Simulation summary

tetragonal B1 C2 Sc2 (I4/mmm, No. 139); r²SCAN; ρ$_{calc}$: 3.49 g/cm^3; decomposition energy (negative if stable): -21 meV/atom; D(E$_{F}$): 0.35 per eV per atom
tetragonal Fe1 O6 Ru1 Sr2 (I4/m, No. 87); r2SCAN+U; ρ$_{calc}$: 5.89 g/cm^3; decomposition energy (negative if stable): -59 meV/atom
GeC6F3 (P1), no spin; r2SCAN+rVV10; ρ$_{calc}$: 2.62 g/cm^3; atomization energy per atom: 6.24 eV/atom; D(E$_{F}$): 0.00 per eV per atom
monoclinic Bi1 Br1 (C2/m, No. 12); r2SCAN+rVV10; ρ$_{calc}$: 6.90 g/cm^3; decomposition energy (negative if stable): 17 meV/atom; atomization energy per atom: 2.54 eV/atom